Computed values

compound	symmetry	method	result
Ba2Au6ZnBi	C2/m	DFT-r2SCAN	nearest-neighbour bond length d(Au–Zn) 2.56 Å; nearest-neighbour bond length d(Au–Bi) 2.96 Å; nearest-neighbour bond length d(Ba–Au) 3.37 Å
In3TeCl7	Cm	r2SCAN+rVV10	electron effective mass m* 0.45 m0
Ti3Nb2Mo2	C2/m	DFT-r2SCAN	elastic modulus c44 56.9 GPa; elastic modulus c55 43.6 GPa; elastic modulus c66 20.3 GPa; elastic modulus c15 -10.2 GPa; elastic modulus c25 -5.9 GPa; elastic modulus c35 14.7 GPa
Tl4WF7	C2/m	r2SCAN+U	6s-projected electron count per Tl site in the occupied bands 1.8; occupied Tl 6s band center relative to the valence band maximum -4.06 eV; 6p-projected electron count per Tl site in the occupied bands 0.5; occupied Tl 6p band center relative to the valence band maximum -4.35 eV; 5d-projected electron count per W site in the occupied bands 3.8; occupied W 5d band center relative to the valence band maximum -2.50 eV